{"compound": "ordered Ba2SeI0.5Br0.5", "space_group": "P2/m, #10", "system": "selenium-site tellurium (Te_Se) (site 2 of 2), on 1 of 8 sublattice sites", "method": "r²SCAN", "a-axis length [Å]": 8.220, "lattice constant b [Å]": 4.755, "c lattice constant [Å]": 8.345, "average of the 6 shortest interatomic distances from the doping site [Å]": 3.348, "ΔV_atom/V_atom [%]": 1.429}
{"compound": "NiBiF5", "space_group": "C2/c, #15", "system": "nickel-site iron (Fe_Ni), on 1 of 4 sublattice sites", "method": "PBEsol", "remark": "not the ground state", "a-axis length [Å]": 9.146, "lattice constant b [Å]": 6.668, "c lattice constant [Å]": 7.729, "average of the 6 shortest interatomic distances from the doping site [Å]": 2.012, "ΔV_atom/V_atom [%]": 1.287}
{"compound": "Cu2CdSiS3Te", "space_group": "Cm", "system": "Bi substituting for S (site 1 of 2), 1 in 12", "method": "r²SCAN", "a-axis length [Å]": 8.108, "lattice constant b [Å]": 7.928, "c lattice constant [Å]": 6.680, "average of the 4 shortest interatomic distances from the doping site [Å]": 2.667, "ΔV_atom/V_atom [%]": 3.018}
{"compound": "SnGe5Si2", "space_group": "I-4", "method": "r²SCAN", "a-axis length [Å]": 5.721, "c lattice constant [Å]": 11.41, "mass per unit volume [g/cc]": 4.786, "mean NN distance [Å]": 2.438, "mean separation ⟨d⟩ between germanium and its 4 closest neighbors [Å]": 2.478}
{"compound": "SrCuTaS4", "space_group": "P2_1/m, #11", "system": "copper-site magnesium (Mg_Cu), on 1 of 4 sublattice sites", "method": "HSE06", "a-axis length [Å]": 5.907, "lattice constant b [Å]": 8.523, "c lattice constant [Å]": 7.774, "average of the 4 shortest interatomic distances from the doping site [Å]": 2.436, "ΔV_atom/V_atom [%]": 0.163}
{"compound": "L21 TaCo2Al", "system": "cobalt-site manganese (Mn_Co), on 1 of 16 sublattice sites", "method": "r²SCAN", "remark": "doubtful", "a-axis length [Å]": 5.921, "average of the 8 shortest interatomic distances from the doping site [Å]": 2.559, "ΔV_atom/V_atom [%]": 0.010}
{"compound": "YIr2O6", "system": "(11-20) film, about 10 Å thick (on the ordered crystal's own axes)", "method": "PBEsol", "remark": "not the ground state", "a-axis length [Å]": 4.751, "lattice constant b [Å]": 8.988, "mean NN distance [Å]": 1.965, "thickness between the outermost atoms [Å]": 9.587}
{"compound": "Ti4Ga2CN", "space_group": "P-3m1, #164", "method": "r²SCAN", "a-axis length [Å]": 3.040, "c lattice constant [Å]": 13.24}
{"compound": "Ni2Sn3", "space_group": "P6_3/mmc, #194", "method": "r²SCAN", "a-axis length [Å]": 4.166, "c lattice constant [Å]": 12.41, "mass per unit volume [g/cc]": 8.427, "mean NN distance [Å]": 2.586, "minimum interatomic distance [Å]": 2.523}
{"compound": "Sr2TeI2", "space_group": "C2/m, #12", "method": "HSE06+D3", "a-axis length [Å]": 4.754, "c lattice constant [Å]": 32.91, "mass per unit volume [g/cc]": 4.305, "mean NN distance [Å]": 3.292, "mean separation ⟨d⟩ between tellurium and its 6 closest neighbors [Å]": 3.352}
{"compound": "Pd2CuAl4", "space_group": "P4/mmm", "system": "Ge substituting for Al, 1 in 16", "method": "r²SCAN", "a-axis length [Å]": 4.216, "c lattice constant [Å]": 5.962, "average of the 12 shortest interatomic distances from the doping site [Å]": 2.811, "ΔV_atom/V_atom [%]": 0.206}
{"compound": "ordered La4Si0.5Ge2.5", "space_group": "I-4, #82", "system": "germanium-site gallium (Ga_Ge) (site 2 of 2), on 1 of 10 sublattice sites", "method": "r²SCAN", "a-axis length [Å]": 9.396, "c lattice constant [Å]": 9.379, "average of the 8 shortest interatomic distances from the doping site [Å]": 3.284, "ΔV_atom/V_atom [%]": 0.020}
{"compound": "ZrTi5C6", "space_group": "C2/m, #12", "system": "carbon-site nitrogen (N_C) (site 1 of 2), on 1 of 18 sublattice sites", "method": "r²SCAN", "a-axis length [Å]": 5.380, "lattice constant b [Å]": 9.331, "c lattice constant [Å]": 5.378, "average of the 6 shortest interatomic distances from the doping site [Å]": 2.199, "ΔV_atom/V_atom [%]": -0.377}
{"compound": "La2Ni4GeP3", "space_group": "P-4m2, #115", "system": "germanium-site silicon (Si_Ge), on 1 of 4 sublattice sites", "method": "r²SCAN", "a-axis length [Å]": 4.073, "c lattice constant [Å]": 9.433, "average of the 4 shortest interatomic distances from the doping site [Å]": 2.293, "ΔV_atom/V_atom [%]": -0.429}
{"compound": "Mg3AgIn12", "space_group": "P4/mmm", "system": "Ga substituting for In (site 2 of 5), 4.17% Ga", "method": "r²SCAN", "a-axis length [Å]": 4.578, "c lattice constant [Å]": 18.15, "average of the 12 shortest interatomic distances from the doping site [Å]": 3.141, "ΔV_atom/V_atom [%]": -0.858}
{"compound": "In2S", "space_group": "R-3m, #166", "method": "PBEsol", "a-axis length [Å]": 3.837, "c lattice constant [Å]": 34.09}